Computed values

When Tc on In's site in bixbyite In2O3 (Ia-3) (charge +3, spin 1/2, on the In site with 6 O at a mean 2.19 Å, about C2 symmetry, nucleus: In with 6 O at 2.10 to 2.39 Å, 3.92 Å from the atom with the most spin, mean of 2 alike) is calculated with r²SCAN on HSE06 geometries (remark: the isotropic part lacks core polarization), the ¹¹⁵In isotropic hyperfine constant is 14.7 MHz and the b(¹¹⁵In) (A∥ = a + 2b) is 0.74 MHz.
When tungsten at the gallium position in InGaZnO4 (P2/m) (Ga and Zn ordered in rows, charge +2, spin 1/2, about Cs symmetry, nucleus: In with 6 O at 2.15 to 2.32 Å, 3.73 Å from the atom with the most spin) is calculated with HSE06 (remark: sensitive to the k-mesh; the isotropic part lacks core polarization), the ¹¹⁵In isotropic hyperfine constant is 79.2 MHz and the b(¹¹⁵In) (A∥ = a + 2b) is 3.92 MHz.
We ran HSE06 on arsenic at the indium position in zinc blende InP (charge +1, spin 1/2, about Td symmetry, nucleus: In with 4 P at 2.55 to 2.56 Å, 4.93 Å from the atom with the most spin, mean of 6 alike) (remark: the isotropic part lacks core polarization) and found that its ¹¹⁵In isotropic hyperfine constant is 4.09 MHz and its b(¹¹⁵In) (A∥ = a + 2b) is 0.12 MHz.